Compound & Space group & System & Theory & Result \\
\hline
TaVN2 & P4/mmm & at 2.5 GPa & revPBE & D(E) averaged from about 0.2 eV below to about 0.2 eV above E$_F$ 0.724 states/eV per atom \\
NiCo$_2$Fe & P2/m, no. 10 & - & WC & D(E) averaged from about 0.2 eV below to about 0.2 eV above E$_F$ 0.875 states/eV per atom; mean Fermi speed 2.974 10⁵ m/s; spin polarization P close to the Fermi level -56.08 %; maximum local spin moment 2.545 Bohr magnetons \\
SiC & P$\bar{6}$m2, no. 187 & - & DFT-r2SCAN & D(E) averaged from about 0.2 eV below to about 0.2 eV above E$_F$ 0.258 states/eV per atom; mean Fermi speed 11.46 10⁵ m/s; relative energy E$_{rel}$ (reference: P3m1 structure) 1477 meV per atom \\
Ta & Im$\bar{3}$m, no. 229 & +4.5% biaxial strain in the (110) plane & DFT-r2SCAN & D(E) averaged from about 0.2 eV below to about 0.2 eV above E$_F$ 1.391 states/eV per atom; mean Fermi speed 5.554 10⁵ m/s; E$_{strained}$ − E$_{unstrained}$ 51.73 meV per atom; average in-plane stress (tensile positive) 8.826 GPa \\